First-principles data

HfSn3S7Se (space group R3m, rhombohedral)
functional: HSE06
calculated widest gap near the Fermi level: 1.470 eV
calculated gap between filled and empty levels: 1.470 eV

Pb5SnS6 (space group P2/m, monoclinic)
functional: LDA
remark: doubtful: the gap is so narrow that the bands may be crossed or inverted
calculated band gap: 0.05 eV